Computed values

According to LAK on r2SCAN geometries, an O atom (bonded to 2 In and 1 Ga; to 2 In and 2 Ga without the defect; 2.84 Å from the defect) at an O vacancy holding two H (charge 0; as two H on metals; the missing O was bonded to 1 In and 2 Ga; nearest metals Ga at 1.9 Å, In at 2.4 Å, In at 3.1 Å, Ga at 3.3 Å and Ga at 3.4 Å) in amorphous In-Ga-O with In:Ga = 1:2 (remark: such values missed their lab check; a learned potential made the glass; includes a lasting rearrangement of the glass) has a quadrupole coupling C_Q of ¹⁷O of 5.30 MHz. According to HSE06 on r2SCAN geometries, an O atom (bonded to 3 In and 1 Ga; 2.96 Å from the defect) at interstitial H (charge -1; as a hydroxyl; nearest metals In at 2.6 Å, Ga at 2.6 Å, Ga at 2.8 Å, In at 2.8 Å and In at 3.1 Å) in amorphous 10:1:1 indium-gallium-zinc oxide (remark: such values missed their lab check; a learned potential made the glass; it may ionize in a larger cell; metals trap two of the electrons, and in HSE06 such forms are almost never as stable as charge +1; includes a lasting rearrangement of the glass; the sign means little, as η is near 1) has a quadrupole coupling C_Q of ¹⁷O of 1.66 MHz. According to HSE06 on r2SCAN geometries, an O atom (bonded to 1 In, 1 Ga and 1 Zn at 1.86 to 2.21 Å) in glassy InGaZnO4 (non-defective cell, melt-quench realization 4) (remark: such values missed their lab check; a learned potential made the glass) has a quadrupole coupling C_Q of ¹⁷O of -3.11 MHz. According to r2SCAN meta-GGA, an O atom (bonded to 4 In; 3.07 Å from the defect) at an O vacancy holding one H (charge -1; as H on metal; the missing O was bonded to 1 In and 2 Ga; nearest metals Zn at 1.7 Å, In at 1.8 Å, In at 2.3 Å, In at 2.4 Å and Ga at 3.5 Å) in amorphous 4:1:1 indium-gallium-zinc oxide (remark: such values missed their lab check; a learned potential made the glass; metals trap two of the electrons, and in HSE06 such forms are almost never as stable as charge +1) has a quadrupole coupling C_Q of ¹⁷O of -1.94 MHz and a field-gradient asymmetry η of 0.24. At the HSE06 on r2SCAN geometries level, an O atom (bonded to 2 In and 1 Ga; 3.92 Å from the defect) at an O vacancy (charge +2; the missing O was bonded to 1 In and 3 Zn; nearest metals Zn at 2.2 Å, In at 2.4 Å, Zn at 2.8 Å, Ga at 3.0 Å and Zn at 3.0 Å) in amorphous 1:3:6 indium-gallium-zinc oxide (remark: such values missed their lab check; a learned potential made the glass) shows a quadrupole coupling C_Q of ¹⁷O of 4.62 MHz. According to r2SCAN meta-GGA, an O atom (bonded to 4 Zn; 2.98 Å from the defect) at an O vacancy (charge +2; the missing O was bonded to 2 In and 2 Zn; nearest metals Zn at 2.3 Å, In at 2.5 Å, In at 2.7 Å, Zn at 3.1 Å and Zn at 3.2 Å) in amorphous In-Zn-O with In:Zn = 1:1 (remark: such values missed their lab check; a learned potential made the glass) has a quadrupole coupling C_Q of ¹⁷O of -1.92 MHz and a field-gradient asymmetry η of 0.74. At the LAK on r2SCAN geometries level, an O atom (bonded to 3 In; 2.72 Å from the defect) at an O vacancy holding two H (charge +2; as one H on metal and a hydroxyl; the missing O was bonded to 4 In; nearest metals In at 2.0 Å, In at 2.1 Å, In at 2.7 Å, In at 2.8 Å and In at 3.8 Å) in amorphous In2O3 (remark: such values missed their lab check; a learned potential made the glass) shows a quadrupole coupling C_Q of ¹⁷O of 4.99 MHz. At the r2SCAN meta-GGA level, an O atom (bonded to 2 In and 2 Zn; to 3 In and 1 Zn without the defect; 2.61 Å from the defect) at an O vacancy (charge +2; the missing O was bonded to 3 In and 1 Zn; nearest metals Zn at 2.1 Å, In at 2.5 Å, In at 2.8 Å, In at 2.9 Å and Zn at 3.2 Å) in amorphous 5:1:3 indium-gallium-zinc oxide (remark: such values missed their lab check; a learned potential made the glass; includes a lasting rearrangement of the glass) shows a quadrupole coupling C_Q of ¹⁷O of 2.38 MHz and a field-gradient asymmetry η of 0.53. According to LAK on r2SCAN geometries, an O atom (bonded to 3 Ga; 2.68 Å from the defect) at interstitial H (charge -1; as H on metal; nearest metals Ga at 1.5 Å, Ga at 2.9 Å, Ga at 2.9 Å, Ga at 3.0 Å and Ga at 3.0 Å) in amorphous Ga2O3 (remark: such values missed their lab check; a learned potential made the glass; usually not the lowest form at this charge; includes a lasting rearrangement of the glass) has a quadrupole coupling C_Q of ¹⁷O of 5.38 MHz. At the HSE06 on r2SCAN geometries level, an O atom (bonded to 1 In and 3 Ga at 1.87 to 2.18 Å) in amorphous In-Ga-Zn oxide (In:Ga:Zn = 1:2:1) (defect-free, quenched sample 2) (remark: such values missed their lab check; a learned potential made the glass) shows a quadrupole coupling C_Q of ¹⁷O of -3.43 MHz. At the HSE06 on r2SCAN geometries level, an O atom (bonded to 1 In and 3 Zn at 1.96 to 2.14 Å) in amorphous 3:1:2 indium-gallium-zinc oxide (non-defective cell, melt-quench realization 4) (remark: such values missed their lab check; a learned potential made the glass) shows a quadrupole coupling C_Q of ¹⁷O of 3.50 MHz. At the r2SCAN meta-GGA level, an O atom (bonded to 2 Ga and 2 Zn; 2.64 Å from the defect) at an O vacancy holding one H (charge -1; as H on metal; the missing O was bonded to 1 In and 2 Ga; nearest metals Ga at 2.0 Å, In at 2.1 Å, Ga at 2.2 Å, Ga at 2.6 Å and Ga at 3.4 Å) in amorphous 2:3:1 indium-gallium-zinc oxide (remark: such values missed their lab check; a learned potential made the glass; it may ionize in a larger cell; metals trap two of the electrons, and in HSE06 such forms are almost never as stable as charge +1) shows a quadrupole coupling C_Q of ¹⁷O of -1.99 MHz and a field-gradient asymmetry η of 0.35. At the LAK on r2SCAN geometries level, an O atom (bonded to 2 In and 1 Ga; 2.47 Å from the defect) at interstitial H (charge +1; as a hydroxyl; nearest metals Ga at 2.6 Å, In at 2.6 Å, In at 2.6 Å, In at 3.0 Å and Zn at 3.2 Å) in amorphous 3:1:1 indium-gallium-zinc oxide (remark: such values missed their lab check; a learned potential made the glass) shows a quadrupole coupling C_Q of ¹⁷O of 3.81 MHz. At the r2SCAN meta-GGA level, an O atom (bonded to 1 In and 3 Zn; 2.77 Å from the defect) at interstitial H (charge +1; as a hydroxyl; nearest metals Zn at 2.4 Å, Zn at 2.6 Å, Zn at 2.6 Å, In at 2.7 Å and Zn at 2.8 Å) in amorphous In-Zn-O with In:Zn = 1:2 (remark: such values missed their lab check; a learned potential made the glass) shows a quadrupole coupling C_Q of ¹⁷O of 2.32 MHz and a field-gradient asymmetry η of 0.47. At the r2SCAN meta-GGA level, an O atom (bonded to 1 In and 2 Ga; 2.40 Å from the defect) at an O vacancy (charge +2; the missing O was bonded to 1 Ga and 2 Zn; nearest metals Zn at 1.9 Å, Zn at 2.1 Å, Ga at 2.6 Å, Ga at 3.1 Å and Zn at 3.2 Å) in amorphous In-Ga-Zn oxide (In:Ga:Zn = 1:1:2) (remark: such values missed their lab check; a learned potential made the glass) shows a quadrupole coupling C_Q of ¹⁷O of -4.96 MHz and a field-gradient asymmetry η of 0.85. According to r2SCAN meta-GGA, an O atom (bonded to 1 In and 4 Zn; 3.04 Å from the defect) at an O vacancy (charge +2; the missing O was bonded to 1 In and 3 Zn; nearest metals Zn at 2.0 Å, Zn at 2.3 Å, In at 2.6 Å, Zn at 2.7 Å and Zn at 3.3 Å) in amorphous In-Zn-O with In:Zn = 1:3 (remark: such values missed their lab check; a learned potential made the glass) has a quadrupole coupling C_Q of ¹⁷O of 1.14 MHz and a field-gradient asymmetry η of 0.72. At the r2SCAN meta-GGA level, an O atom (bonded to 3 Ga at 1.82 to 1.89 Å) in amorphous In-Ga-O with In:Ga = 1:5 (non-defective cell, melt-quench realization 2) (remark: such values missed their lab check; a learned potential made the glass) shows a quadrupole coupling C_Q of ¹⁷O of 5.70 MHz and a field-gradient asymmetry η of 0.27. According to r2SCAN meta-GGA, an O atom (bonded to 2 In, 1 Ga and 1 Zn; 3.29 Å from the defect) at interstitial H (charge +1; as a hydroxyl; nearest metals In at 2.6 Å, Ga at 2.6 Å, In at 2.7 Å, Ga at 2.8 Å and In at 2.8 Å) in amorphous 2:1:1 indium-gallium-zinc oxide (remark: such values missed their lab check; a learned potential made the glass) has a quadrupole coupling C_Q of ¹⁷O of 2.57 MHz and a field-gradient asymmetry η of 0.89. At the r2SCAN with semicore states level, an O atom (bonded to 3 In and 1 Ga at 1.99 to 2.21 Å) in amorphous In-Ga-O with In:Ga = 3:1 (non-defective cell, melt-quench realization 1) (remark: such values missed their lab check; a learned potential made the glass) shows a quadrupole coupling C_Q of ¹⁷O of -2.02 MHz. At the r2SCAN meta-GGA level, an O atom (bonded to 3 Ga; 3.25 Å from the defect) at interstitial H (charge -1; as H on metal; nearest metals Ga at 1.6 Å, Zn at 1.8 Å, Ga at 3.0 Å, Ga at 3.3 Å and Zn at 3.4 Å) in amorphous In-Ga-Zn oxide (In:Ga:Zn = 1:3:2) (remark: such values missed their lab check; a learned potential made the glass; usually not the lowest form at this charge) shows a quadrupole coupling C_Q of ¹⁷O of 3.93 MHz and a field-gradient asymmetry η of 0.89. According to r2SCAN meta-GGA, an O atom (bonded to 1 In and 3 Zn; 3.95 Å from the defect) at interstitial H (charge +1; as a hydroxyl; nearest metals Zn at 2.2 Å, Zn at 2.5 Å, In at 2.6 Å, In at 2.7 Å and Ga at 2.9 Å) in amorphous 5:1:6 indium-gallium-zinc oxide (remark: such values missed their lab check; a learned potential made the glass) has a quadrupole coupling C_Q of ¹⁷O of -2.48 MHz and a field-gradient asymmetry η of 0.59. At the LAK on r2SCAN geometries level, an O atom (bonded to 2 In and 2 Ga at 1.95 to 2.65 Å) in amorphous In-Ga-O with In:Ga = 1:1 (non-defective cell, melt-quench realization 1) (remark: such values missed their lab check; a learned potential made the glass) shows a quadrupole coupling C_Q of ¹⁷O of 3.16 MHz. According to HSE06 on r2SCAN geometries, an O atom (bonded to 3 Ga; 3.17 Å from the defect) at an O vacancy (charge +2; the missing O was bonded to 1 In and 2 Ga; nearest metals In at 2.2 Å, Ga at 2.7 Å, Ga at 2.8 Å, In at 3.3 Å and Ga at 3.5 Å) in amorphous 1:4:1 indium-gallium-zinc oxide (remark: such values missed their lab check; a learned potential made the glass) has a quadrupole coupling C_Q of ¹⁷O of 4.41 MHz. According to HSE06 on r2SCAN geometries, an O atom (bonded to 4 In at 2.14 to 2.38 Å) in amorphous 2:2:1 indium-gallium-zinc oxide (non-defective cell, melt-quench realization 4) (remark: such values missed their lab check; a learned potential made the glass) has a quadrupole coupling C_Q of ¹⁷O of 1.67 MHz. According to HSE06 on r2SCAN geometries, an O atom (bonded to 4 In; 3.28 Å from the defect) at interstitial H (charge +1; as a hydroxyl; nearest metals In at 2.6 Å, In at 2.7 Å, In at 2.7 Å, In at 2.8 Å and In at 3.0 Å) in amorphous In-Zn-O with In:Zn = 5:1 (remark: such values missed their lab check; a learned potential made the glass) has a quadrupole coupling C_Q of ¹⁷O of 1.71 MHz. At the HSE06 on r2SCAN geometries level, an O atom (bonded to 4 In at 2.07 to 2.46 Å) in amorphous In-Ga-O with In:Ga = 2:1 (non-defective cell, melt-quench realization 1) (remark: such values missed their lab check; a learned potential made the glass; the sign means little, as η is near 1) shows a quadrupole coupling C_Q of ¹⁷O of -2.90 MHz. According to r2SCAN meta-GGA, an O atom (bonded to 2 In and 1 Ga; 3.91 Å from the defect) at interstitial H (charge -1; as H on metal; nearest metals In at 1.9 Å, In at 2.1 Å, In at 3.0 Å, Zn at 3.3 Å and Ga at 3.6 Å) in amorphous 4:2:3 indium-gallium-zinc oxide (remark: such values missed their lab check; a learned potential made the glass; usually not the lowest form at this charge) has a quadrupole coupling C_Q of ¹⁷O of 4.61 MHz and a field-gradient asymmetry η of 0.79.